Calculated properties

1. SrRuP(100) surface in P4/nmm, 4.0-Å-thick slab: r2SCAN surface energy 1.19 J/m²
2. YbCeSe3 in Cmcm, (110) surface, 7.6 Å film: PBEsol surface energy 0.80 J/m²
3. Co₅CuGa₄(110) surface in P4/mmm, 8.0-Å-thick slab: HSE06 (remark: doubtful: it includes the strain energy of another functional's geometry) surface energy 0.69 J/m²
4. WCrB₂(110) surface in I4₁md, 6.4-Å-thick slab: MS1 (remark: doubtful: it includes the strain energy of another functional's geometry) surface energy 2.71 J/m²
5. Mn₂Fe₂Co(11-20) surface in R3m, 3.6-Å-thick slab: MEAM (force field) surface energy 1.98 J/m²
6. ordered Sr₀.₂₅Ca₀.₇₅Cu(11-20) surface in P3m1, 10.4-Å-thick slab: HISS (remark: doubtful: it includes the strain energy of another functional's geometry) surface energy 0.67 J/m²
7. Rb₂Cd₂OSe₂(010) surface in C2/m, 8.5-Å-thick slab: r2SCAN surface energy 0.46 J/m²
8. MoNi₂Zn(110) surface in P4/mmm, 11.1-Å-thick slab: PET-OMat-S (machine-learned potential) surface energy 2.18 J/m²
9. Ta9Nb2 in C2/m, (100) surface, 7.7 Å film: r2SCAN surface energy 2.85 J/m²
10. Ca₄LaSe₅(110) surface in I4/mmm, 8.9-Å-thick slab: HISS (remark: doubtful: it includes the strain energy of another functional's geometry) surface energy 0.45 J/m²
11. HfNi₂Si₂(100) surface in I4/mmm, 3.7-Å-thick slab: r2SCAN surface energy 2.23 J/m²
12. HfPt₂Cu(100) surface in I4/mmm, 5.9-Å-thick slab: r2SCAN surface energy 2.40 J/m²
13. La₃RhNi₂Sn₃(10-10) surface in P-62m, 19.2-Å-thick slab: HSE06 (remark: doubtful: it includes the strain energy of another functional's geometry) surface energy 1.13 J/m²
14. BeHg5Te6 in Cm, (010) surface, 6.7 Å film: LDA (remark: doubtful: it includes the strain energy of another functional's geometry) surface energy 0.33 J/m²
15. Sr₂RhZn(11-20) surface in R3m, 6.5-Å-thick slab: HSE06 (remark: doubtful: it includes the strain energy of another functional's geometry) surface energy 0.66 J/m²
16. Mn2VS4 in C2/m, (001) surface, 15.6 Å film: r2SCAN (remark: doubtful) surface energy 1.19 J/m²
17. BNbO₄(110) surface in F-43m, 5.4-Å-thick slab: r2SCAN surface energy 2.13 J/m²
18. Sr₂Au(001) surface in Pnnm, 11.2-Å-thick slab: SevenNet-l3i5 (machine-learned potential) surface energy 0.26 J/m²
19. ZrRhAs(10-10) surface in P-62m, 11.5-Å-thick slab: HSE06 (remark: doubtful: it includes the strain energy of another functional's geometry) surface energy 2.12 J/m²
20. TlCdCrCl₆(11-20) surface in P312, 9.7-Å-thick slab: HSE06 surface energy 0.21 J/m²
21. MgScCu₂Ga₂(11-20) surface in P-3m1, 8.5-Å-thick slab: HISS+SOC (remark: doubtful: it includes the strain energy of another functional's geometry) surface energy 1.46 J/m²
22. Au₈Ag₃Al₂(010) surface in Cmmm, 22.4-Å-thick slab: PBEsol surface energy 1.23 J/m²
23. Zr₄C₃P(11-20) surface in R-3m, 5.1-Å-thick slab: HSE06 (remark: doubtful: it includes the strain energy of another functional's geometry) surface energy 3.02 J/m²
24. BaBiS₂F(100) surface in P4/nmm, 4.2-Å-thick slab: PBEsol surface energy 0.32 J/m²
25. IrSi in P21/c, (010) surface, 15.9 Å film: PBEsol surface energy 2.27 J/m²
26. Sc₅Bi(010) surface in Cmmm, 13.9-Å-thick slab: MACE-MPA-0 (machine-learned potential) surface energy 1.41 J/m²
27. WIrRh(010) surface in P2₁/m, 6.5-Å-thick slab: MACE-MPA-0 (machine-learned potential) surface energy 2.53 J/m²
28. RuPtO₄(010) surface in P2₁/c, 9.0-Å-thick slab: r2SCAN+SOC (remark: doubtful: it includes the strain energy of another functional's geometry) surface energy 1.81 J/m²
29. ordered In₀.₅Ga₀.₅AlO₃(001) surface in C2/c, 10.4-Å-thick slab: PBEsol surface energy 1.10 J/m²
30. trirutile-type NiTa₂O₆(001) surface, 9.0-Å-thick slab: PET-OMat-S (machine-learned potential) surface energy 2.01 J/m²
31. Li4SrAs2 in R-3m, (11-20) surface, 6.6 Å film: LDA surface energy 0.96 J/m²
32. Sc₄FeZn₃(110) surface in P4/mmm, 9.1-Å-thick slab: HSE06 (remark: doubtful: it includes the strain energy of another functional's geometry) surface energy 1.23 J/m²